Simulation summary

Q: What does r²SCAN give for the (211) Y2V2O7 surface (space group Fd-3m, cubic) (terminated by a half layer of YV, with 2 O beneath)?
A: The surface energy σ is 1.25 J/m².

Task: estimate the r²SCAN result for the (111) beta-lithium aluminide surface (Li-terminated, with Al beneath).
Answer: surface energy σ 0.74 J/m²

Q: What does r²SCAN+rVV10 give for the (100) AgCu2TaSe4 surface (space group P-42m, tetragonal) (terminated by a half layer of Cu, with 2 Se beneath)?
A: The surface energy σ is 0.55 J/m².

Task: estimate the r²SCAN result for the (130) surface of BaBiO2Cl (space group Cmcm) (ending in BiO2Cl over Ba).
Answer: surface energy σ 0.38 J/m²